When H substituting for O (5-fold site) in Ba4Ta2O9 (P63/m) (1 in 18) is calculated with DFT (r2SCAN), the total spin moment per cell is 1 μ_B and the largest local spin magnetic moment μ_spin is 0.148 μ_B. We ran MS-PBEl on a neutral missing In atom (v_In) in tetragonal GeInPt5 (P4/mmm) (supercell of 28 atoms) and found that its density of electronic states g(E) within roughly 0.4 eV on either side of the Fermi level is 0.669 states/eV per atom. When an ultrathin sheet of monoclinic Mo4ReS8Se2 (Cm) (1 monolayer) is calculated with HSE06+D3(BJ) (remark: doubtful: the average over energy may be far from the value at the Fermi level itself, and can even change the other way), the density of electronic states g(E) within roughly 0.2 eV on either side of the Fermi level is 0.217 states/eV per atom. We ran hybrid DFT (HSE06) on substitutional S on the O site (S_O) (next to 1 Ca, 1 Te and 1 Zr) in orthorhombic CaO8TeZr2 (Cmmm) (1/16 substitution) and found that its calculated largest gap near EF is 3.281 eV and its calculated highest occupied to lowest unoccupied eigenvalue gap is 3.281 eV. When the (0001) face of rhombohedral CaIrO3 (R-3) (thickness t = 19.4 Å) is calculated with DFT (PBEsol), the vacuum work function is 4.74 eV. We ran DFT (r2SCAN) on substitutional Sn on the In site (Sn_In) (site 1 of 2) in triclinic Al4In2N3P3 (P1) (1/4 substitution) and found that its density of electronic states g(E) within roughly 0.4 eV on either side of the Fermi level is 0.129 states/eV per atom. We ran DFT (r2SCAN) on a neutral In vacancy (site 2 of 2) in KYIn2Cl6 (R3) (30-atom cell) and found that its average outward breathing displacement of the defect's nearest neighbours is 0.115 Å and its maximum host-atom displacement is 0.914 Å. We ran DFT (PBEsol) on a neutral missing Se atom (v_Se) in monoclinic InNaSeTe (Cc) (supercell size: 32 atoms, reference: pure elements) and found that its formation energy E_f is 1.57 eV. When the (110) face of tetragonal Al4LaY5 (P4/mmm) (thickness t = 7.5 Å) is calculated with DFT (r2SCAN), the average nearest-neighbor distance ⟨dNN⟩ is 3.135 Å and the shortest interatomic distance is 3.011 Å. We ran DFT (LDA) on the (10-10) surface of MnAl5 (P-62m) (4.0 Å film) and found that its magnetic moment per atom is 0.34 μ_B/atom. We ran HISS on the (001) face of pyrite N2Pd (thickness t = 7.3 Å) and found that its calculated direct gap Eg,dir is 0.356 eV. We ran SOGGA on substitutional Au on the Cu site (Au_Cu) (site 2 of 2) in tetragonal Cu3In (I4/mmm) (1/24 substitution) (remark: doubtful: it includes the strain energy of another functional's geometry) and found that its substitution energy is -0.18 eV. We ran PBEsol+D3(BJ)-ATM+SOC on orthorhombic C2MoU (Pnma) and found that its density of electronic states g(E) within roughly 0.4 eV on either side of the Fermi level is 0.986 states/eV per atom. We ran DFT (r2SCAN) on substitutional C on the P site (C_P) (6-fold site) in hexagonal Co6P4Ti (P-6m2) (1/12 substitution) and found that its density of electronic states g(E) within roughly 0.4 eV on either side of the Fermi level is 0.724 states/eV per atom. When substitutional Y on the Sr site (Y_Sr) in tetragonal BaCa3Sr2 (P4/mmm) (1/8 substitution) is calculated with PET-OMat-S (machine-learned potential), the substitution energy is 0.45 eV. We ran hybrid DFT (HSE06) on substitutional Zn on the Bi site (Zn_Bi) in monoclinic BiO3Y (C2/c) (1/8 substitution) and found that its substitution energy is 1.67 eV.